Simulation summary

| Crystal | Space group | System | Functional | Result |
|---|---|---|---|---|
| rhombohedral LaCuO3 | - | - | r²SCAN | DOS near EF (about ±0.4 eV) 0.238 states/eV per atom |
| HfZrVS6 | No. 146 | neutral vacancy on the Zr sublattice (v_Zr), 36-atom supercell | rVV10 | DOS near EF (about ±0.4 eV) 0.246 states/eV per atom; total spin moment per cell 0.000 μB; largest single-site spin moment (m_max) 0.000 μB |